ordered Cs0.25Na0.5Li0.25Cl (Cmcm, #63) by r2SCAN+rVV10 => Cs 5p orbital occupancy per atom 6.0, VBM-referenced center of mass of the occupied Cs 5p partial DOS -5.92 eV, Cl 3p orbital occupancy per atom 5.8, VBM-referenced center of mass of the occupied Cl 3p partial DOS -0.85 eV
C10H12N4O5 (P-1, #2) by r2SCAN+rVV10 => N 2p orbital occupancy per atom 3.6, VBM-referenced center of mass of the occupied N 2p partial DOS -6.07 eV
TiVIn2 (P4/mmm) by r²SCAN => In 5p orbital occupancy per atom 2.4, indium 5p band centre (filled states only, Fermi level at zero) -3.30 eV
Ta3W2Mo3 (Pmmm, #47) by r²SCAN => Ta 5d orbital occupancy per atom 3.9, tantalum 5d band centre (filled states only, Fermi level at zero) -2.24 eV, W 5d orbital occupancy per atom 5.0, tungsten 5d band centre (filled states only, Fermi level at zero) -2.24 eV, Mo 4d orbital occupancy per atom 5.2, molybdenum 4d band centre (filled states only, Fermi level at zero) -2.29 eV
WMoBeB (Amm2, #38) by r²SCAN => W 5d orbital occupancy per atom 4.8, tungsten 5d band centre (filled states only, Fermi level at zero) -3.70 eV, Mo 4d orbital occupancy per atom 5.2, molybdenum 4d band centre (filled states only, Fermi level at zero) -3.33 eV, B 2p orbital occupancy per atom 2.5, boron 2p band centre (filled states only, Fermi level at zero) -4.71 eV
ScZrCu2 (P4/mmm) by r²SCAN => Sc 3d orbital occupancy per atom 1.9, scandium 3d band centre (filled states only, Fermi level at zero) -1.95 eV, Zr 4d orbital occupancy per atom 3.3, zirconium 4d band centre (filled states only, Fermi level at zero) -1.98 eV, Cu 3d orbital occupancy per atom 9.7, copper 3d band centre (filled states only, Fermi level at zero) -3.39 eV
RbPb2BiO4 (C2) by r²SCAN => Rb 4p orbital occupancy per atom 5.9, VBM-referenced center of mass of the occupied Rb 4p partial DOS -10.05 eV, Pb 6s orbital occupancy per atom 1.7, VBM-referenced center of mass of the occupied Pb 6s partial DOS -5.83 eV, Pb 6p orbital occupancy per atom 1.2, VBM-referenced center of mass of the occupied Pb 6p partial DOS -2.22 eV
Ni7In2GaAs2 (C2/m, #12) by r²SCAN => As 4p orbital occupancy per atom 3.6, arsenic 4p band centre (filled states only, Fermi level at zero) -4.07 eV
W8Mn (I4/mmm, #139) by r²SCAN => W 5d orbital occupancy per atom 4.9, tungsten 5d band centre (filled states only, Fermi level at zero) -3.03 eV, Mn 3d orbital occupancy per atom 5.6, manganese 3d band centre (filled states only, Fermi level at zero) -2.47 eV
Ca2V3O8 (P63, #173) by r2SCAN+U => V 3d orbital occupancy per atom 2.9, VBM-referenced center of mass of the occupied V 3d partial DOS -3.39 eV, O 2p orbital occupancy per atom 5.0, VBM-referenced center of mass of the occupied O 2p partial DOS -3.45 eV
FePd2Zn (P4/mmm) by r²SCAN => Fe 3d orbital occupancy per atom 6.5, iron 3d band centre (filled states only, Fermi level at zero) -3.42 eV, Pd 4d orbital occupancy per atom 9.4, palladium 4d band centre (filled states only, Fermi level at zero) -3.41 eV, Zn 3d orbital occupancy per atom 10, zinc 3d band centre (filled states only, Fermi level at zero) -7.48 eV
CsV2O4(IO3)3 (Ima2, #46) by r²SCAN => Cs 5p orbital occupancy per atom 6.0, VBM-referenced center of mass of the occupied Cs 5p partial DOS -5.94 eV, V 3d orbital occupancy per atom 2.9, VBM-referenced center of mass of the occupied V 3d partial DOS -3.63 eV, I 5p orbital occupancy per atom 2.2, VBM-referenced center of mass of the occupied I 5p partial DOS -5.25 eV
La(TeO3)Cl (Pnma, #62) by r²SCAN => La 5d orbital occupancy per atom 1.1, VBM-referenced center of mass of the occupied La 5d partial DOS -2.33 eV, La 4f orbital occupancy per atom 0.2, VBM-referenced center of mass of the occupied La 4f partial DOS -1.49 eV, Te 5s orbital occupancy per atom 1.3, VBM-referenced center of mass of the occupied Te 5s partial DOS -7.51 eV
SrCuAuSn2 (I-4m2) by r²SCAN => Cu 3d orbital occupancy per atom 9.8, copper 3d band centre (filled states only, Fermi level at zero) -2.95 eV, Au 5d orbital occupancy per atom 9.7, gold 5d band centre (filled states only, Fermi level at zero) -5.10 eV, Sn 5s orbital occupancy per atom 1.6, tin 5s band centre (filled states only, Fermi level at zero) -7.58 eV
MnCu3 (Pm-3m, #221) by r²SCAN => Mn 3d orbital occupancy per atom 5.6, manganese 3d band centre (filled states only, Fermi level at zero) -3.38 eV, Cu 3d orbital occupancy per atom 9.8, copper 3d band centre (filled states only, Fermi level at zero) -3.20 eV
K2CaZr(C2O4)4·8H2O (I-4, #82) by r2SCAN+rVV10 => K 3p orbital occupancy per atom 6.0, VBM-referenced center of mass of the occupied K 3p partial DOS -10.18 eV, Zr 4d orbital occupancy per atom 1.7, VBM-referenced center of mass of the occupied Zr 4d partial DOS -4.21 eV, H 1s orbital occupancy per atom 0.4, VBM-referenced center of mass of the occupied H 1s partial DOS -6.07 eV